revPBE run on spinel cadmium dichromium tetraoxide (remark: of the electrons alone, at long wavelengths) finished: refractive index = 2.46, birefringence = 0.000